At the HSE06 level, a substitutional fluorine impurity (F_O) in low-density (4.75 g cm⁻³) amorphous InGaZnO4 (O site, first coordination shell in the undefected structure: 3 In at 2.11, 2.14, 2.26 Å) (remark: a learned potential made the glass; not checked against measurements; one site in one model) shows a (+1/−1) level's depth below the conduction band minimum of -0.24 eV.